1. orthorhombic YSnSe₂O [Cmme], Lu dopant on an Y site, 1-in-6 replacement: rVV10 lattice constant a 5.517 Å, lattice constant b 5.558 Å, lattice constant c 15.16 Å, mean distance from the doped site to its 4 nearest neighbours 2.226 Å, change in volume per atom -0.397 %
2. cubic PtN₂ (platinum pernitride) [Pa3̄], Rh dopant on a Pt site, 1-in-16 replacement: r²SCAN lattice constant a 4.821 Å, mean distance from the doped site to its 6 nearest neighbours 2.072 Å, change in volume per atom 0.053 %
3. orthorhombic SnSiO₄ [Cmmm], Ge dopant on a Si site, 1-in-4 replacement: r²SCAN lattice constant a 6.297 Å, lattice constant b 6.450 Å, lattice constant c 2.969 Å, mean distance from the doped site to its 6 nearest neighbours 1.911 Å, change in volume per atom 2.029 %
4. YCu6Ga6 [C2/m]: GGA-PBEsol density of states within about 0.4 eV of the Fermi level 0.260 states/eV per atom
5. CaMgLa2 [P4/mmm]: GGA-PBEsol volume 34 Å³/atom
6. tetragonal Mo₅WSi₂ [P4̄m2]: r²SCAN energy of formation -0.3 eV/atom
7. tetragonal SnGe₇C₂ [I4̄m2], neutral C on the Ge site (site 4 of 4), 50-atom simulation cell: LDA density of states within about 0.4 eV of the Fermi level 0.234 states/eV per atom
8. antifluorite magnesium germanide, (111)-oriented surface, 11.0 Å thin film: r²SCAN electron affinity 2.5 eV
9. monoclinic Co₂ZrTi₂Ge₄ [C2/m]: HSE density of states within about 0.4 eV of the Fermi level 0.429 states/eV per atom
10. weissbergite (thallium antimony sulfide), Te dopant on a S site (site 4 of 4), 1-in-16 replacement: N12 (remark: doubtful: it includes the strain energy of another functional's geometry) substitution energy 0.4 eV
11. tetragonal TaAg₂Cu [P4/mmm]: N12 volume 16 Å³/atom
12. monoclinic Co₃Cu₄Ni [Pm]: GGA-PBEsol energy of formation 0.1 eV/atom
13. orthorhombic Sr₂Ni₃RuGe₄ [C222]: GGA-PBEsol (remark: doubtful: it relaxed to a cell whose proportions differ from the given one's by over 8%) bulk modulus 84 GPa
14. D022 VAl3 [I4/mmm], Zn substituting for Al (site 2 of 2), 1 in 27: HSE substitution energy 0.6 eV
15. Mn2CoGa [F-43m], Ti substituting for Co, 25% Ti: BEEF-vdW (remark: doubtful) density of states within about 0.4 eV of the Fermi level 0.913 states/eV per atom, spin polarisation near the Fermi level -22.43 %, net spin moment of the cell 26.48 μB, largest spin moment on one atom 3.224 μB
16. orthorhombic magnesium silicon nitride [Pna2₁], Sr dopant on a Mg site, 1-in-8 replacement: DD-RSH-CAM calculated widest gap near the Fermi level 5.973 eV, calculated gap between filled and empty levels 5.973 eV; vs expt.: undoped MgSiN2 (Pna21): band gap 5.6 eV (X-ray emission and absorption)
17. hexagonal CsRbY₂Se₄ [P6̄m2]: GGA-PBEsol hole mass (harmonic mean over directions) 0.584 m_e, shear modulus (Hill average) 23.27 GPa, Young's modulus (Hill average) 58.15 GPa, elastic constant C11 68.40 GPa, elastic constant C12 23.95 GPa
18. Sc2SbBi [Pbcm]: optB88-vdW density of states within about 0.4 eV of the Fermi level 0.289 states/eV per atom
19. CsCl-type PdAl: r²SCAN lattice constant a 3.052 Å, density 7.796 g/cm³, mean distance to the nearest neighbour 2.643 Å, mean distance from Al to its 8 nearest neighbours 2.643 Å; vs expt.: a = 3.053 Å (B2, high-temperature phase, 560-700 C), density 7.812 g/cm³ (cubic, phase stable above 1128 K, X-ray)
20. PdZrSb2 [P4/nmm], (100) surface, 8.5 Å film: GGA-PBEsol surface energy 1.1 J/m2
21. Rb2KTlI4 [P2/m], neutral Tl vacancy, 32-atom cell: HSE (remark: doubtful: the run may have ended in a false, metastable or unconverged electronic or spin state) calculated gap between filled and empty levels 0.000 eV
22. tetragonal Ta₂MoSi₂ [P4/mbm]: r²SCAN lattice constant a 6.550 Å, lattice constant c 3.538 Å
23. monoclinic TaNbMo₂C₄ [Cm]: r²SCAN density 9.754 g/cm³, mean distance to the nearest neighbour 2.191 Å, mean distance from Ta to its 6 nearest neighbours 2.240 Å, mean distance from Mo to its 6 nearest neighbours 2.222 Å
24. monoclinic Ni₆AlTe₂ [Cm], neutral Te-site vacancy (8-fold site), 36-atom simulation cell: r²SCAN mean outward shift of the defect site's first shell of neighbours -0.088 Å, largest shift of a host atom 0.109 Å